With DFT-LDA, we obtain for Al₂Pt (space group Cmc2₁) a density of states within about 0.2 eV of the Fermi energy of 0.269 states/eV per atom.

With DFT-LDA, we obtain for MnB₄ (manganese tetraboride) (space group Immm) a density of states within about 0.2 eV of the Fermi energy of 0.208 states/eV per atom, a spin polarization P close to the Fermi level of -3.54 % and a largest local spin magnetic moment μ_spin of 0.491 μB.

With DFT-LDA, we obtain for ReB₃ (rhenium triboride) (space group R3̄m) (biaxial ε_∥ = +3%, (0001) plane) a density of states within about 0.2 eV of the Fermi energy of 0.364 states/eV per atom.

Calculations on Ba2RuZnN (space group P4/mmm) with r2SCAN+SOC yield a density of states within about 0.2 eV of the Fermi energy of 0.525 states/eV per atom.

Calculations on Ir₃Co (space group I4/mmm) (+1% strain applied along the [001] axis) with OFR2 yield a density of states within about 0.2 eV of the Fermi energy of 1.125 states/eV per atom, a ⟨v_F⟩ of 4.342 10⁵ m/s, a spin polarization P close to the Fermi level of 2.00 % and a largest local spin magnetic moment μ_spin of 1.370 μB.

Calculations on InGeP (space group P63mc) with optPBE-vdW yield a density of states within about 0.2 eV of the Fermi energy of 0.415 states/eV per atom.

With HISS, we obtain for Co4Pd3Ni3 (space group P3m1) (+1% uniaxial strain along [11-20]) a density of states within about 0.2 eV of the Fermi energy of 0.285 states/eV per atom, a spin polarization P close to the Fermi level of -29.06 % and a largest local spin magnetic moment μ_spin of 2.439 μB.

With DFT (PBEsol), we obtain for FeNiP (space group P6̄2m) (using the FeNiAs cell parameters) a density of states within about 0.2 eV of the Fermi energy of 0.826 states/eV per atom, a spin polarization P close to the Fermi level of -54.47 %, a largest local spin magnetic moment μ_spin of 1.610 μB, a magnetocrystalline anisotropy energy (positive for an easy axis) of -0.013 meV per atom, a MAE per unit volume (positive for easy-axis anisotropy) of -0.176 MJ/m³ and an orbital moment m_orb of the most strongly magnetic element of 0.048 μB.